DFT results

With r2SCAN on r2SCAN+rVV10 geometries, we obtain for one Kr atom in glassy MgAl2O4 (remark: not checked against measurements; a learned potential made the glass) a solution energy at the lowest site (from the free gas, negative if bound, median over 5 cells) of 2.44 eV.
Calculations on Co(Me-amd)2 adsorbed on Si-terminated CoSi2(111) precovered with 6.1 I per nm² (1.49 nm² cell, Me-amd: N,N'-dimethylacetamidinate) with r2SCAN+rVV10//rev-vdW-DF2 (remark: the same calculation in rev-vdW-DF2 missed its lab check on clean surfaces; an adsorbed state may be short-lived; the search may have missed a lower arrangement of the layer; may be bound too weakly, as this method favours another spin; it binds differently on the clean surface) yield a change in adsorption energy from the clean surface (positive if weaker) of 2.91 eV.